Computed values

| Compound | Symmetry | Case | Functional | Remark | Result |
|---|---|---|---|---|---|
| Sc6Sn2Si | P-62m | (10-10) surface, 13.3 Å film | HSE06 | doubtful: it includes the strain energy of another functional's geometry | surface formation energy 1.39 J/m2 |
| Ca2MnO3 | Immm | - | HSE06 | - | calculated energy band gap 3.27 eV |
| Sc3Pt2Ga3 | P-62m | (10-10)-oriented surface, 12.2 Å film | HSE12 | doubtful: it includes the strain energy of another functional's geometry | surface formation energy 1.69 J/m2 |
| CrMnSb2O8 | Cmmm | - | M11 | not the ground state | calculated largest gap near EF 8.232 eV; calculated E_LUMO − E_HOMO 8.232 eV; maximum spin magnetic moment on a single atom 4.128 μB |
| VSe | P63/mmc | Rh substituting for V, 1 in 18 | PBEsol | not the ground state | substitutional energy 0.43 eV |
| AuAgSb | F-43m | (110)-oriented surface, 9.1 Å film | PBEsol | - | work function Φ 4.66 eV |
| C49 ZrSi2 | - | iron-for-silicon substitution (next to 2 Si and 6 Zr), 1 in 36 | rMS-RPBEl | - | electronic density of states near the Fermi level (within about 0.4 eV) 0.235 states/eV per atom; spin polarization around the Fermi energy -1.49 %; net spin magnetic moment per cell 3.283 μB; maximum spin magnetic moment on a single atom 2.657 μB |
| AuAg4In | C2/m | (100)-oriented surface, 13.0 Å film | PBEsol | - | surface formation energy 1.05 J/m2 |